InRbCsBr5 in Pmmm, no. 47 by PBEsol+D3 (remark: doubtful: the cell and its end members may not have kept one structure) → alloy formation enthalpy from the P4/mmm parent compounds Cs2InBr5 and Rb2InBr5 0.096 meV/atom